{"formula": "Sr3As4(110) (Fdd2) on KF(100) (Fm-3m)", "xc": "r2SCAN+rVV10", "interfacial work of separation [J/m2]": 0.32, "shortest film–substrate distance [Å]": 2.36, "interface dipole potential step ΔV [eV]": 2.13}